Computed values

cubic La4As3 (space group I-43d, no. 220) | PBEsol, quasi-harmonic to first order | DFT-PBEsol average linear TEC in the range 300–1000 K 11.8 ppm/°C | orientationally averaged linear TEC α at T = 300 K (GGA-PBEsol) 11.2 ppm/°C | average Grüneisen parameter at 300 K (PBEsol) 1.47 | PBEsol thermal pressure coefficient at 300 K 2.26 MPa/K
tetragonal PrRuBN (space group P4/nmm, no. 129) | PBEsol, quasi-harmonic to first order | DFT-PBEsol average linear TEC in the range 300–1000 K 8.9 ppm/°C | orientationally averaged linear TEC α at T = 300 K (GGA-PBEsol) 7.8 ppm/°C | average Grüneisen parameter at 300 K (PBEsol) 1.78 | PBEsol thermal pressure coefficient at 300 K 4.45 MPa/K
Zr5CSb3 (space group P63/mcm) | PBEsol, quasi-harmonic to first order | DFT-PBEsol average linear TEC in the range 300–1000 K 9.7 ppm/°C | orientationally averaged linear TEC α at T = 300 K (GGA-PBEsol) 9.2 ppm/°C | average Grüneisen parameter at 300 K (PBEsol) 1.73 | PBEsol thermal pressure coefficient at 300 K 3.45 MPa/K
antiperovskite Nd3PbN (space group Pm-3m) | PBEsol, quasi-harmonic to first order | DFT-PBEsol average linear TEC in the range 300–1000 K 9.9 ppm/°C | orientationally averaged linear TEC α at T = 300 K (GGA-PBEsol) 9.2 ppm/°C | average Grüneisen parameter at 300 K (PBEsol) 1.41 | PBEsol thermal pressure coefficient at 300 K 2.27 MPa/K
hexagonal Y5NiPb3 (space group P63/mcm, no. 193) | PBEsol, quasi-harmonic to first order | DFT-PBEsol average linear TEC in the range 300–1000 K 12.1 ppm/°C | orientationally averaged linear TEC α at T = 300 K (GGA-PBEsol) 11.9 ppm/°C | average Grüneisen parameter at 300 K (PBEsol) 1.42 | PBEsol thermal pressure coefficient at 300 K 2.24 MPa/K
tetragonal NdGaSb2 (space group I-42d, no. 122) | PBEsol, quasi-harmonic to first order | DFT-PBEsol average linear TEC in the range 300–1000 K 12.2 ppm/°C | orientationally averaged linear TEC α at T = 300 K (GGA-PBEsol) 11.9 ppm/°C | average Grüneisen parameter at 300 K (PBEsol) 1.50 | PBEsol thermal pressure coefficient at 300 K 2.34 MPa/K
hexagonal ScAuAl (space group P-62c, no. 190) | PBEsol, quasi-harmonic to first order | DFT-PBEsol average linear TEC in the range 300–1000 K 12.0 ppm/°C | orientationally averaged linear TEC α at T = 300 K (GGA-PBEsol) 11.4 ppm/°C | average Grüneisen parameter at 300 K (PBEsol) 1.79 | PBEsol thermal pressure coefficient at 300 K 3.85 MPa/K
PrRhAs (space group I41md) | PBEsol, quasi-harmonic to first order | DFT-PBEsol average linear TEC in the range 300–1000 K 9.3 ppm/°C | orientationally averaged linear TEC α at T = 300 K (GGA-PBEsol) 8.8 ppm/°C | average Grüneisen parameter at 300 K (PBEsol) 1.62 | PBEsol thermal pressure coefficient at 300 K 3.12 MPa/K
tetragonal SrPt2Cd4 (space group P42/mnm, no. 136) | PBEsol, quasi-harmonic to first order | DFT-PBEsol average linear TEC in the range 300–1000 K 13.9 ppm/°C | orientationally averaged linear TEC α at T = 300 K (GGA-PBEsol) 13.5 ppm/°C | average Grüneisen parameter at 300 K (PBEsol) 1.72 | PBEsol thermal pressure coefficient at 300 K 3.29 MPa/K
tetragonal Ba2TaNb4O9 (space group P4/mmm, no. 123) | PBEsol, quasi-harmonic to first order | DFT-PBEsol average linear TEC in the range 300–1000 K 7.5 ppm/°C | orientationally averaged linear TEC α at T = 300 K (GGA-PBEsol) 6.5 ppm/°C | average Grüneisen parameter at 300 K (PBEsol) 1.46 | PBEsol thermal pressure coefficient at 300 K 3.70 MPa/K
Y3Ir (space group Pnma) | PBEsol, quasi-harmonic to first order | DFT-PBEsol average linear TEC in the range 300–1000 K 11.2 ppm/°C | orientationally averaged linear TEC α at T = 300 K (GGA-PBEsol) 10.8 ppm/°C | average Grüneisen parameter at 300 K (PBEsol) 1.30 | PBEsol thermal pressure coefficient at 300 K 2.08 MPa/K
orthorhombic LaPdGe2 (space group Cmcm, no. 63) | PBEsol, quasi-harmonic to first order | DFT-PBEsol average linear TEC in the range 300–1000 K 11.7 ppm/°C | orientationally averaged linear TEC α at T = 300 K (GGA-PBEsol) 11.3 ppm/°C | average Grüneisen parameter at 300 K (PBEsol) 1.69